First-principles data

We ran HSE06 hybrid DFT on S on O's site next to Sc on Hf's site in monoclinic HfO2 (space group P21/c) (charge 0, spin 1/2, on the O site with 3 Hf at a mean 2.08 Å, about C1 symmetry, nucleus: S with 2 O at 2.35 to 2.62 Å, 1 Sc at 2.41 Å and 3 Hf at 2.44 to 2.85 Å, part of the defect and with the most spin) (remark: this charge is never the stable one; the isotropic part lacks core polarization) and found that its A_iso(³³S) is 34.6 MHz and its dipolar part T of the ³³S hyperfine tensor (A∥ = A_iso + 2T) is 58.0 MHz.